Task: estimate the SOGGA result for Sn substituting for Ti in Hf5TiN6 (space group P-6m2) (1 in 4) (remark: doubtful: it includes the strain energy of another functional's geometry).
Answer: ΔE_sub 6.29 eV

Q: What does HSE06 give for the (101) surface plane of Ir-In-Al compound Ir5InAl4 (space group P4/mmm, No. 123) (t_film = 8.8 Å)?
A: The density of states N(E) averaged over approximately EF ± 0.2 eV is 0.291 states/eV per atom.

Task: estimate the PBEsol result for the Sc-Rh-Sn compound ScRh2Sn (space group P4/mmm, No. 123).
Answer: mean atomic volume 16.2 Å^3/atom

Q: What does v2-sregTM give for a neutral Pt vacancy in CaPt4P2 (space group P42/mnm) (28-atom cell)?
A: The density of states N(E) averaged over approximately EF ± 0.4 eV is 0.455 states/eV per atom.

Task: estimate the PBEsol result for the (110) surface plane of Sc-Zr-Ir-Ag compound ScZrIrAg (space group F-43m, No. 216) (t_film = 4.7 Å).
Answer: γ_surf 1.37 J m⁻²

Q: What does PET-OMAD-S (machine-learned potential) give for Lu12AsPS8 (space group Amm2)?
A: The frequency of the highest optical mode at Γ in the computed cell is 326.1 cm^-1.

Task: estimate the PET-MAD-S 1.6 (machine-learned potential) result for a neutral vacant nitrogen site (site 2 of 4) in ZrTi2N3 (zirconium titanium nitride) (space group P-3m1, No. 164) (48-atom cell, chemical potentials of the pure elements).
Answer: formation enthalpy 2.71 eV

Task: estimate the r2SCAN result for a neutral vacant rubidium site in rubidium copper trichloride (RbCuCl3) (space group I4/mmm, No. 139) (40-atom supercell).
Answer: average outward movement of the atoms coordinating the defect site 0.027 Å and maximum host-atom displacement 0.086 Å